DFT results

| Compound | Case | Functional | Mo rise (t = 14.27 fs) [Å] | Mo rise (t = 26.73 fs) [Å] | Mo rise (t = 43.61 fs) [Å] | Mo rise (t = 62.63 fs) [Å] | Mo rise (t = 82.24 fs) [Å] | Mo rise (t = 108.39 fs) [Å] |
|---|---|---|---|---|---|---|---|---|
| initially clean Mo(110) with 3.6 F atoms added per nm² | recoil ejection of Mo from the surface, one trajectory following a 8.331 eV push of Mo directly away from the surface along its normal, 10 Mo-Mo and 1 Mo-F bonds holding it, 1.43 Å beneath the uppermost atom, 0.84 nm² cell at 0 K | r2SCAN molecular dynamics | 0.57 | 1.01 | 1.54 | 2.07 | 2.53 | 3.04 |